a-Al2O3/a-SiO2 interface with a nearby oxygen vacancy, 3.0 Å from interface 2 in a-SiO2, coordinated by 2 Si / HSE06 (remark: one site in one model; a metastable level; not converged with the cell's size; this method missed its lab check) / thermodynamic transition level ε(+2/+1) relative to the valence band maximum of amorphous Al2O3: 2.37 eV / trap level (+2/+1) below E_C of a-Al2O3: 3.06 eV / thermodynamic transition level ε(+2/+1) relative to the valence band maximum of amorphous SiO2: 2.86 eV / trap level (+2/+1) below E_C of a-SiO2: 4.61 eV
O_i near the a-Al2O3/a-InGa3Zn2O8 interface, 6.4 Å into the amorphous InGa3Zn2O8 from interface 2, bonded to 1 O at charge +2, bonded to 1 Ga + 2 In + 1 Zn at charge -2 / HSE06 (remark: one site in one model; the defect moves or rebonds away from this site; this method missed its lab check) / thermodynamic transition level ε(0/-2) relative to the valence band maximum of amorphous Al2O3: 1.21 eV / trap level (0/-2) below E_C of a-Al2O3: 4.22 eV
a-Al2O3/a-In3GaZn2O8 interface with a nearby oxygen vacancy, 3.2 Å from interface 2 in a-Al2O3, coordinated by 3 Al / HSE06 (remark: one site in one model; one charge is only metastable; a nearby site is lower; a lower state of another sort isn't counted; not converged with the cell's size; a lower structure may be missing; this method missed its lab check) / thermodynamic transition level ε(+2/0) relative to the valence band maximum of amorphous Al2O3: 3.80 eV / trap level (+2/0) below E_C of a-Al2O3: 1.64 eV
S on O's site near the interface of amorphous Al2O3 on monolayer MoS2, 1.0 Å into the amorphous Al2O3 from interface 1, at a site bonded to 3 Al / HSE06+D3(BJ) (remark: one site in one model; a metastable level; includes a wider rearrangement of the stack; not converged with the cell's size; this method missed its lab check) / thermodynamic transition level ε(+1/0) relative to the valence band maximum of amorphous Al2O3: 1.07 eV / trap level (+1/0) below E_C of a-Al2O3: 4.37 eV
O_i near the a-Al2O3/a-InGaZn4O7 interface, 7.0 Å into the amorphous InGaZn4O7 from interface 2, bonded to 1 In + 3 Zn at charge +2, bonded to 1 Ga + 2 In + 1 Zn at charge -2 / HSE06 (remark: one site in one model; the glass itself may hold the carrier; the defect moves or rebonds away from this site; this method missed its lab check) / thermodynamic transition level ε(+1/0) relative to the valence band maximum of amorphous Al2O3: 1.22 eV / trap level (+1/0) below E_C of a-Al2O3: 4.22 eV
Ga vacancy near the interface of Al2O3 on GaN(0001), 3.4-Å depth in GaN relative to interface 1, (0001) (Ga-polar) GaN face adjoining Al2O3, bonded to 4 N atoms / HSE06 (remark: one site in one model; the defect moves or rebonds away from this site; includes a wider rearrangement of the stack; not converged with the cell's size; this method missed its lab check) / thermodynamic transition level ε(+3/+2) relative to the valence band maximum of amorphous Al2O3: 1.76 eV / trap level (+3/+2) below E_C of a-Al2O3: 3.68 eV / +2/-3 trap level above the GaN valence band edge: 1.88 eV / trap depth below the GaN conduction band edge, +2/-3 transition: 1.33 eV / thermodynamic transition level ε(+2/-3) relative to the valence band maximum of amorphous Al2O3: 2.28 eV / trap level (+2/-3) below E_C of a-Al2O3: 3.16 eV
Ga DB (As_2O back-bonded) near Al2O3/GaAs(001) with Ga termination, in GaAs, 0.5 Å from the lower cation-terminated GaAs(001)/Al2O3 interface (no. 2) / HSE06 (remark: one site in one model; this method failed its lab check on Si and SiC) / thermodynamic transition level ε(0/-1) relative to the valence band maximum of amorphous Al2O3: 3.82 eV / trap level (0/-1) below E_C of a-Al2O3: 1.62 eV